Calculated properties

According to DFT-LDA, NbSiSb (space group P4/nmm) has a V/N of 17.8 Å3/atom.